DFT results

Within r2SCAN, SrPd₂Cu₃ (P6/mmm) is found to have a nearest-neighbour Pd–Cu distance of 2.59 Å and a nearest-neighbour Sr–Pd distance of 3.03 Å. Within r2SCAN, LaAu2Ga2 (I4/mmm) is found to have an average volume of lanthanum atoms by Bader partitioning of 22.7 Å3, an average volume of gold atoms by Bader partitioning of 25.6 Å3 and an average volume of gallium atoms by Bader partitioning of 15.8 Å3. Within r2SCAN, Sc2PtAg (P4/mmm) is found to have an interband ε2 at 3 eV of 5.5 and an interband ε2 at 5 eV of 11. YbCuAl₂ (R-3m) was studied in r2SCAN, where its spectral width of the hyperbolic regime equals 0.00 eV and its average interband ε₂ between 800 and 2500 nm equals 53. YCuIn₅ (P4/mmm) was studied in r2SCAN (remark: metallic, and in good metals electrons carry most of the heat), where its electronic thermal conductivity LσT at 300 K (Wiedemann–Franz) equals 46 W m⁻¹ K⁻¹, its Pugh's ratio B/G equals 2.87, its compressional wave velocity equals 3.54 km s⁻¹, its transverse elastic wave velocity vt equals 1.73 km s⁻¹, its vm equals 1.94 km s⁻¹, its Debye temperature TD equals 203 K and its amorphous limit of the lattice thermal conductivity equals 0.48 W m⁻¹ K⁻¹. Gd₃MnGaS₇ (P6₃) was studied in r2SCAN, where its max. atomic-sphere spin moment ms equals 6.98 Bohr magnetons and its min E(other magnetic orders) − min E(altermagnetic orders) equals -0.5 meV per magnetic atom. Within r2SCAN+rVV10, Y₄SbSe₃ (I4/mmm) is found to have an average volume of yttrium atoms by Bader partitioning of 16.3 Å3, an average volume of antimony atoms by Bader partitioning of 39.0 Å3 and an average volume of selenium atoms by Bader partitioning of 32.4 Å3. Within r2SCAN, Mn₂Au₈Ga (C2/m) is found to have a computed bandgap of 0.00 eV. CBr3F (Pnma) was studied in r2SCAN+rVV10 shifted to the HSE06 gap, where its n(0) equals 1.77, its optical dielectric constant equals 3.14, its refractive index n (λ = 589 nm) equals 1.80, its optical birefringence (λ → ∞) equals 0.170, its birefringence value (Δn) at λ = 589 nm equals 0.188 and its Abbe number Vd equals 33. Within r2SCAN, ZrAu₄In (Cmmm) is found to have a partial DOS of Zr 4d states at EF per eV and Zr atom of 0.45, a partial DOS of Au 5d states at EF per eV and Au atom of 0.041, a partial DOS of In 5s states at EF per eV and In atom of 0.061 and a partial DOS of In 5p states at EF per eV and In atom of 0.10. Sc₅Sn₃ (P6₃/mcm) was studied in r2SCAN, where its heat of formation equals -0.75 eV per atom. Within r2SCAN+rVV10, C11H5AuCl2F5N (P-1) is found to have a computed direct band gap of 2.44 eV and a computed energy gap including spin-orbit interaction of 2.42 eV. Sr₆AsN₂I₃ (C2/m) was studied in r2SCAN+rVV10, where its electron band mass equals 0.56 mₑ. CoCrN₂ (R3m) was studied in r2SCAN, where its nearest-neighbour Cr–N distance equals 1.82 Å and its nearest-neighbour Co–N distance equals 1.87 Å. Hf2Ta2Ru (I4/mmm) was studied in r2SCAN, where its interband ε2 at 3 eV equals 15 and its interband ε2 at 5 eV equals 12. Within r2SCAN, RbLaCuO₃ (C2/m) is found to have a distance to the convex hull of 0.0 meV atom⁻¹, an energy of cohesion of 5.04 eV per atom and a ρ of 5.69 g/cm³. RbBa₂(N₃)₅ (P2/c) was studied in r2SCAN, where its G-modulus equals 13.6 GPa, its E equals 35.9 GPa, its Poisson's ratio (μ) equals 0.32, its ρ equals 3.28 g/cm³, its incompressibility K equals 32.5 GPa and its A^U equals 0.72. Within r2SCAN, Ti₄MoNi₃ (Pmmm) is found to have a partial DOS of Ti 3d states at EF per eV and Ti atom of 1.05, a partial DOS of Mo 4d states at EF per eV and Mo atom of 0.30 and a partial DOS of Ni 3d states at EF per eV and Ni atom of 0.65. Ca₂MgRh₄Sb₃ (P-4m2) was studied in r2SCAN, where its average volume of calcium atoms by Bader partitioning equals 14.2 Å3, its average volume of magnesium atoms by Bader partitioning equals 6.2 Å3, its average volume of rhodium atoms by Bader partitioning equals 24.2 Å3 and its average volume of antimony atoms by Bader partitioning equals 24.7 Å3. La2YPt9 (R-3m) was studied in r2SCAN, where its interband ε2 at 3 eV equals 14 and its interband ε2 at 5 eV equals 8.0. Within r2SCAN, Pd₆AlSn (P4/mmm) is found to have a principal component of the electric field gradient at the aluminum site of -0.12 ×10²¹ V/m², an EFG asymmetry parameter η at the Al site of 0.00, a magnitude of e²qQ/h at the Al site of 0.429 MHz, a highest NQR transition frequency for Al of 0.129 MHz, a principal component of the electric field gradient at the tin site of 1.68 ×10²¹ V/m² and an EFG asymmetry parameter η at the Sn site of 0.00. Within r2SCAN, La₂NiAu₂ (C2/m) is found to have a number of electrons in occupied 5d states per Au atom of 9.6 and an occupied Au 5d band centre relative to EF of -5.00 eV. FrClF₄ (Immm) was studied in r2SCAN shifted to the HSE06 gap, where its refractive index na at 589 nm equals 1.44, its refractive index n along [010] at λ = 589 nm equals 1.80 and its refractive index for 589 nm light polarised parallel to the c-axis equals 1.81. C₈H₂₂Br₂Si₃ (C2/c) was studied in r2SCAN+rVV10, where its heat of formation equals -0.19 eV per atom.